DFT results

r2SCAN+D3(BJ)-ATM predicts that the (11-20) facet of InTeS<sub>2</sub> in #166 (3.8 Å thick) (remark: doubtful: the k-points may have missed a band edge, or a crossing of bands) has a density of states within about 0.2 eV of the Fermi energy of 0.105 states/eV per atom. r2SCAN meta-GGA gives the (10-10) facet of La<sub>3</sub>AgAl<sub>3</sub>Ge<sub>2</sub> in #189 (18.9 Å thick) a density of states within about 0.2 eV of the Fermi energy of 0.434 states/eV per atom. BEEF-vdW predicts that the (100) facet of V<sub>5</sub>Ru<sub>2</sub> in #12 (13.9 Å thick) has a density of states within about 0.2 eV of the Fermi energy of 0.956 states/eV per atom. r2SCAN meta-GGA predicts that the (110) surface of PtPdTe4 in C2/m (7.9 Å film) has a density of states within about 0.2 eV of the Fermi energy of 0.367 states/eV per atom. r2SCAN meta-GGA gives the (001) surface of AmP in Fm-3m (11.2 Å film) a density of states within about 0.2 eV of the Fermi energy of 1.516 states/eV per atom, a DOS spin polarization near E<sub>F</sub> of 99.62 % and a largest atomic spin magnetic moment of 6.263 μB. r2SCAN meta-GGA predicts that the (100) facet of MgNiP in #129 (11.3 Å thick) has a density of states within about 0.2 eV of the Fermi energy of 0.576 states/eV per atom. DFT (PBEsol) gives the (101) facet of VIr<sub>3</sub>In<sub>2</sub> in #123 (5.6 Å thick) a density of states within about 0.2 eV of the Fermi energy of 0.785 states/eV per atom. r2SCAN meta-GGA predicts that an ultrathin sheet of TiF in #166 (1-layer-thick film) has a density of states within about 0.2 eV of the Fermi energy of 0.326 states/eV per atom. r2SCAN meta-GGA predicts that the (100) facet of MoCoNi<sub>2</sub> in #139 (3.5 Å thick) has a density of states within about 0.2 eV of the Fermi energy of 1.379 states/eV per atom. DFT (PBEsol) predicts that Ag5Al2 in R-3m has a density of states within about 0.2 eV of the Fermi energy of 0.278 states/eV per atom, a G<sub>Hill</sub> of 35.44 GPa, a Young's modulus (Voigt–Reuss–Hill average) of 96.20 GPa, an elastic stiffness c11 of 162.3 GPa, an elastic stiffness c12 of 93.92 GPa and an elastic stiffness c13 of 75.83 GPa. HSE06 hybrid DFT predicts that BaPdGe<sub>2</sub> in #166 has a density of states within about 0.2 eV of the Fermi energy of 0.302 states/eV per atom and a mean carrier speed at the Fermi energy of 6.489 10⁵ m/s. HISS gives the (110) facet of NbPdSi in #62 (8.1 Å thick) a density of states within about 0.2 eV of the Fermi energy of 0.452 states/eV per atom.